Simulation summary

GaPdEr (space group Pnma), H interstitial defect (H_i) | DFT (r2SCAN) (remark: 4f moments left out) | binding energy of one added H atom: 0.14 eV | volume that one added H atom takes up: 2.3 Å³ | change of the cell's net moment with one H atom added: 0.00 μB
TiWTc2 (space group Fm-3m), interstitial H | DFT (r2SCAN) | binding energy of one added H atom: -0.59 eV | volume that one added H atom takes up: 2.9 Å³ | change of the cell's net moment with one H atom added: 0.00 μB
Hf5Si3N (space group P6_3/mcm), H interstitial defect (H_i) | DFT (r2SCAN) | binding energy of one added H atom: -0.22 eV | volume that one added H atom takes up: 2.4 Å³ | change of the cell's net moment with one H atom added: 0.00 μB
PdMg4Y (space group Pmma), H interstitial defect (H_i) | DFT (r2SCAN) | binding energy of one added H atom: 0.56 eV | volume that one added H atom takes up: -0.4 Å³ | change of the cell's net moment with one H atom added: 0.00 μB
wurtzite-derived beryllium silicon nitride, H interstitial defect (H_i) | DFT (r2SCAN) | binding energy of one added H atom: -3.56 eV | volume that one added H atom takes up: 2.5 Å³ | change of the cell's net moment with one H atom added: 1 μB
Ni8LaSrB2 (space group P6/mmm), H interstitial defect (H_i) | DFT (r2SCAN) | binding energy of one added H atom: 0.35 eV | volume that one added H atom takes up: 3.2 Å³ | change of the cell's net moment with one H atom added: 0.00 μB
IrLaO3 (space group Pnma), H interstitial defect (H_i) | DFT (r2SCAN) | binding energy of one added H atom: -1.59 eV | volume that one added H atom takes up: 7.0 Å³ | change of the cell's net moment with one H atom added: 1 μB
IrErP (space group Pnma), H interstitial defect (H_i) | DFT (r2SCAN) (remark: 4f moments left out) | binding energy of one added H atom: -0.22 eV | volume that one added H atom takes up: 2.8 Å³ | change of the cell's net moment with one H atom added: 0.00 μB
TiZr2N (space group Immm), H interstitial defect (H_i) | DFT (r2SCAN) | binding energy of one added H atom: 0.78 eV | volume that one added H atom takes up: 0.8 Å³ | change of the cell's net moment with one H atom added: 0.00 μB
VS (space group P63/mmc), interstitial H | DFT (r2SCAN) | binding energy of one added H atom: -1.69 eV | volume that one added H atom takes up: 1.6 Å³ | change of the cell's net moment with one H atom added: 1 μB
Zr3Sc5N8 (space group R-3m), H interstitial defect (H_i) | DFT (r2SCAN) | binding energy of one added H atom: -1.54 eV | volume that one added H atom takes up: 2.9 Å³ | change of the cell's net moment with one H atom added: 0.00 μB
BiAlMg14 (space group P-6m2), H interstitial defect (H_i) | DFT (r2SCAN) (remark: sensitive to the k-mesh) | binding energy of one added H atom: -0.04 eV
Hf2MoC3 (space group P-3m1), interstitial H | DFT (r2SCAN) (remark: in a cell of 18 atoms) | binding energy of one added H atom: -0.73 eV | volume that one added H atom takes up: 6.0 Å³
TaTi5C3 (space group C2/m), H interstitial defect (H_i) | DFT (r2SCAN) | binding energy of one added H atom: 0.73 eV | volume that one added H atom takes up: 0.4 Å³ | change of the cell's net moment with one H atom added: 0.00 μB
In9Ag17 (space group Cm), H interstitial defect (H_i) | DFT (r2SCAN) | binding energy of one added H atom: -0.81 eV | volume that one added H atom takes up: 7.5 Å³ | change of the cell's net moment with one H atom added: 0.00 μB
ZrVSi (space group P4/nmm), interstitial H | DFT (r2SCAN) | binding energy of one added H atom: 0.50 eV | volume that one added H atom takes up: 0.9 Å³ | change of the cell's net moment with one H atom added: 0.00 μB
Sn5Pt3La2 (space group Cmc2_1), H interstitial defect (H_i) | DFT (r2SCAN) | binding energy of one added H atom: -0.40 eV | volume that one added H atom takes up: 4.3 Å³ | change of the cell's net moment with one H atom added: 0.00 μB
YCu9Ga2 (space group I41/amd), interstitial H | DFT (r2SCAN) | binding energy of one added H atom: 0.03 eV | volume that one added H atom takes up: 2.0 Å³ | change of the cell's net moment with one H atom added: 0.00 μB
Nb5HfC6 (space group C2/m), H interstitial defect (H_i) | DFT (r2SCAN) | binding energy of one added H atom: -1.65 eV | volume that one added H atom takes up: 3.8 Å³ | change of the cell's net moment with one H atom added: 0.00 μB
Ta3B2 (space group P4/mbm), H interstitial defect (H_i) | DFT (LDA) | binding energy of one added H atom: 0.04 eV | volume that one added H atom takes up: 2.5 Å³ | change of the cell's net moment with one H atom added: 0.00 μB
AlGe (space group P-1), H interstitial defect (H_i) | DFT (r2SCAN) | binding energy of one added H atom: -0.91 eV | volume that one added H atom takes up: -1.2 Å³ | change of the cell's net moment with one H atom added: 0.00 μB
AlZnMg14 (space group P-6m2), H interstitial defect (H_i) | DFT (r2SCAN) | binding energy of one added H atom: -0.14 eV | volume that one added H atom takes up: 3.3 Å³ | change of the cell's net moment with one H atom added: 0.00 μB
PdNiTe (space group Pnma), H interstitial defect (H_i) | DFT (r2SCAN) | binding energy of one added H atom: -0.53 eV | volume that one added H atom takes up: 5.6 Å³ | change of the cell's net moment with one H atom added: 0.00 μB
GaZr4C2 (space group Cmcm), H interstitial defect (H_i) | DFT-PBEsol | binding energy of one added H atom: 1.13 eV | volume that one added H atom takes up: 1.6 Å³ | change of the cell's net moment with one H atom added: 0.00 μB